Calculated properties

compound	case	functional	remark	mean H-O ICOHP (added H bonded to 1 O) [eV]	mean H-O bond order ICOBI (added H bonded to 1 O)
SrO-terminated tetragonal SrTiO3(001), initially clean, with 2.5 HF nm⁻² adsorbed	cell area 1.21 nm²	r2SCAN+rVV10	from a provisional projection	-9.57	0.71